Calculated properties

| compound | space group | system | functional | remark | result |
|---|---|---|---|---|---|
| Ti2TaMn3(110) surface | P4/mmm | 4.2 Å film | WC | doubtful: the cells may be in different spin or electronic states, so their differences needn't come from the stated change | vacuum work function 3.73 eV |
| D022 VAl3 | I4/mmm | germanium replacing vanadium, 1 in 9 | HSE06 hybrid DFT | - | substitution energy E_sub 4.14 eV |
| Pb | I41/amd | - | HSE06 hybrid DFT | doubtful: the k-mesh, or the interpolation on it, may be too coarse | density of states within about 0.4 eV of the Fermi energy 0.570 states/eV per atom |
| Zr8Cr3Pt | C222 | - | GGA-PBEsol | - | total magnetic moment per atom 0.09 Bohr magnetons per atom |
| TaNb3W3Mo | R3m | - | r2SCAN meta-GGA | - | density of states within about 0.4 eV of the Fermi energy 0.717 states/eV per atom |
| Pb6SSe3Te2 | Pmm2 | Bi substituting for Pb (site 1 of 6), 1 in 24 | MACE-MPA-0 (machine-learned potential) | - | substitution energy E_sub 0.50 eV |
| Ba2Ir2SnSi | P4mm | - | OFR2 | - | density of states within about 0.4 eV of the Fermi energy 0.579 states/eV per atom |
| Al5P2AsSb2 | Cm | neutral phosphorus monovacancy (site 1 of 2), 30-atom cell, from the pure elements | r2SCAN meta-GGA | - | formation energy 4.15 eV |
| Pt2SnBi | - | (001) film, about 15 Å thick ({10-10} on the underlying hexagonal axes), with As for the outermost Bi | r2SCAN meta-GGA | doubtful | density of states within about 0.2 eV of the Fermi energy 0.477 states/eV per atom |
| YMoO3(100) surface | Pnma | 11.8 Å film | HSE06 hybrid DFT | not the ground state | total magnetic moment per atom 0.60 Bohr magnetons per atom |
| Ba5Mg4In4 | C2/m | - | OFR2 | doubtful: it includes the strain energy of another functional's geometry | heat of formation -0.34 eV per atom |
| V6RhCu | Pm-3 | - | r2SCAN meta-GGA | - | density of states within about 0.4 eV of the Fermi energy 0.996 states/eV per atom |
| Cr2NiCN | Cmc21 | - | SevenNet-0 (machine-learned potential) | doubtful: the cell and its end members may not have kept one structure | energy relative to the composition-weighted average of Cr3CN and Ni3CN in their Cmcm forms -92.97 meV per atom |
| RbAg3Se2 | P-3m1 | chlorine replacing selenium, 1 in 12 | DFT-LDA | doubtful: it includes the strain energy of another functional's geometry | substitution energy E_sub 0.51 eV |
| Ca3Cu4Si2 | C2/m | - | AM05 | - | density of states within about 0.2 eV of the Fermi energy 0.408 states/eV per atom |
| D024 TiPt3 | P63/mmc | cadmium replacing platinum (site 1 of 2), 1 in 24 | r2SCAN meta-GGA | - | cell length a 5.559 Å; unit-cell edge length c 9.097 Å; ⟨d⟩ from the doped site to its 12 NNs 2.805 Å; volumetric strain based on volume per atom 0.806 % |